DFT results

CaPdGa2Ge [I4mm] was studied in DFT-r2SCAN, where its electrical resistivity at 300 K equals 18 uOhm cm.